At the HISS level, an O vacancy with added 2 H near the interface of monoclinic HfO2(001) on amorphous SiO2 (0.7 Å into the monoclinic HfO2 from interface 1) (remark: one site in one model; the passivant doesn't stay bonded at the defect; a nearby site is lower; a lower state of another sort isn't counted; its depth differs with its charge; the same calculation in HSE06 missed its lab check) shows a thermodynamic transition level ε(+4/+2) referenced to the valence band maximum of monoclinic HfO2 of 2.79 eV.